First-principles data

## α-cristobalite SiO2(101) with 4.9 single silanols per nm², band of the bend of OH bonded to Zr (mixed with the motion of the slab's own bonds; torsion of OH bonded to Si; one mode per cell) at the reacting site before the step Zr-O-H* + HfCl4 → Zr-O-HfCl3* + HCl (earlier: ZrCl4 binds at O-H and loses Cl as HCl, then H2O replaces the grafted group's Cl with OH, releasing HCl (three times)), 1.6 nm² cell
r²SCAN+rVV10 results
remark: such values missed their lab check in r2SCAN+rVV10; less sure, as it couples to atoms that were held
harmonic wavenumber: 643 cm-1

## Si(111), with one H on each top Si atom, band of the Hf-N stretch of N bonded to two C and Hf (mixed with the rock of CH3 bonded to C; 2 modes per cell) at the reacting site after the step Si-H* + Hf(NEtMe)4 → Si-Hf(NEtMe)3* + HNEtMe, 1.2 nm² cell
r²SCAN+rVV10 results
remark: the product may have lower forms
harmonic wavenumber (intensity-weighted mean): 581 cm-1
harmonic wavenumber with D in place of H: 505 cm-1

## a-InGaZnO₄ terminated by OH at an areal density of 6.9 nm⁻², band of the Ga-O stretch of O bonded to two Ga and In (one mode per cell) at the reacting site before the step O-GaMe2* + H2O → O-GaMe(OH)* + CH4 (earlier: GaMe3 binds at O-H and loses Me as CH4), 1.2 nm² cell
r²SCAN+rVV10 results
remark: such values missed their lab check in r2SCAN+rVV10; one small patch, and a learned potential made the glass
harmonic wavenumber: 563 cm-1
harmonic wavenumber with D in place of H: 564 cm-1

## bare Mo(110), band of the bend of CH bonded to two C and two Mo (mixed with the C-C stretch of CH bonded to two C and Mo; skeletal bend at CH bonded to two C and two Mo; the 2nd highest in wavenumber of 3 such; one mode per cell) at the reacting site after the step aniline → NHPh* + H* (aniline dissociates at a bond to H), 1.1 nm² cell
rev-vdW-DF2 results
remark: such values missed their lab check in r2SCAN+rVV10; the product may have lower forms
harmonic wavenumber: 861 cm-1

## GaN(10-10), with one NH2 on each top Ga and one H on each top N, band of the rock of NH2 bonded to Ga (one mode per cell) at the reacting site after the step N-H* + SiMe3(NMe2) → N-SiMe3* + HNMe2, 1.0 nm² cell
rev-vdW-DF2 results
remark: the product may have lower forms
harmonic wavenumber: 872 cm-1

## β-Si₃N₄(0001) (NH₂: 6.0 nm⁻², NH: 6.0 nm⁻²), band of the free N-H stretch of hydrogen-bonded NH2 bonded to Hf and Si (one mode per cell) at the reacting site before the step N-HfCl(NH2)2* + NH3 → N-Hf(NH2)3* + HCl (earlier: HfCl4 binds at N-H and loses Cl as HCl, then NH3 replaces the grafted group's Cl with NH2, releasing HCl (twice)), 1.5 nm² cell
DFT-PBEsol results
remark: such values missed their lab check in r2SCAN+rVV10
harmonic wavenumber: 3370 cm-1

## Ru(0001) + 1/4 ML O (hcp hollows, 2×2), band of the skeletal bend at N bonded to two C and two Ru (mixed with the Hf-N stretch of N bonded to two C and Hf; motion of the slab's own bonds; the lower in wavenumber of 2 such; one mode per cell) at the reacting site after the step Hf(NMe2)4 → Hf(NMe2)3* + NMe2*, 1.0 nm² cell
DFT-PBEsol results
remark: such values missed their lab check in r2SCAN+rVV10; the product may have lower forms
harmonic wavenumber: 301 cm-1

## bare (0001) surface of α-Al₂O₃, band of the antisymmetric C-H stretch of CH3 bonded to N (the lower in wavenumber of 2 such; 2 modes per cell) at the reacting site after the step SiMe2(NMe2)2 → SiMe2(NMe2)* + NMe2*, 1.4 nm² cell
DFT-PBEsol results
remark: such values missed their lab check in r2SCAN+rVV10; other bonds also changed, which the equation doesn't show; the product may have lower forms
harmonic wavenumber (intensity-weighted mean): 3010 cm-1